First-principles data

the gas-phase dissociation OsCl⁻ → Os⁻ + Cl
functional: ωB97M-V//ωB97X-D3(BJ)
remark: not checked against measurements; includes a large, rough spin-orbit shift
E_diss at 0 K: 4.50 eV

Sn on In's site near the interface of amorphous HfO2 on amorphous In2O3, 6.6 Å into the amorphous In2O3 from interface 1
functional: HSE06
remark: one site in one model; shallow levels aren't counted
lowest-formation-energy charge state across the whole amorphous In2O3 band gap: 1 e

2H-molybdenum ditelluride, point defect Si_Mo
functional: HSE06
upper limit of the stable charge-state range: 1 e

stepped (0001) surface of 4H-SiC (bilayer step height), all other surface sites capped by H, reaction SiCl2(g) → SiCl2* (addition to dangling bonds; the Si atom bridges the two sites) at two neighbouring atoms of a step's edge (bare C and bare C), 2.62 nm² supercell
functional: r2SCAN+rVV10
remark: not checked against measurements; other bonds change too
E(product) − E(separated reactants): -2.60 eV

β-silicon nitride, C_N–C_N pair, charge -1, spin 1/2, on the N site with 3 Si at a mean 1.73 Å and the N site with 3 Si at a mean 1.73 Å, about C3h symmetry, nucleus: N with 3 Si at 1.74 Å, 3.0 Å from the atom with the most spin, mean of 2 alike
functional: HSE06
remark: this charge is never the stable one
¹⁴N HFC principal value Aii (lowest in magnitude): 2.02 MHz
intermediate-magnitude principal value of the ¹⁴N hyperfine tensor: 2.02 MHz
principal ¹⁴N hyperfine coupling constant of largest magnitude: 6.20 MHz
part of the ¹⁴N hyperfine constant a_iso due to core-electron spin polarization: -1.27 MHz

NMe3 adsorbed on hydroxylated monoclinic HfO2(-111), with 2.3 terminal OH and 2.3 bridging OH per nm², non-dissociative adsorption, θ = 0.76 nm⁻²
functional: HSE06-D3//r2SCAN+rVV10
remark: not checked against measurements
Ead (negative values indicate attraction to the surface): -1.43 eV

gas-phase reaction Zr(NMe2)3(OEt) → ZrH(NMe2)3 + MeCHO
functional: transition-state theory on ωB97M(2)//PBE0-D3(BJ)
remark: not checked against measurements; the saddle lies below the separated products
log10(k∞/s⁻¹) at 200 °C: -10.6
log10(k∞/s⁻¹) at 300 °C: -6.4
log10(k∞/s⁻¹) at 400 °C: -3.5

gas-phase reaction [InMe2(OH)]2 → 2 InMe2(OH)
functional: ωB97M-V//PBE0-D3(BJ)
remark: not checked against measurements
ΔH_diss(298 K): 201.6 kJ/mol
Gibbs free energy of reaction at 298 K and 1 bar: 142 kJ/mol
Gibbs free energy of reaction at 500 K and 1 bar: 99 kJ/mol
Gibbs free energy of reaction at 700 K and 1 bar: 57 kJ/mol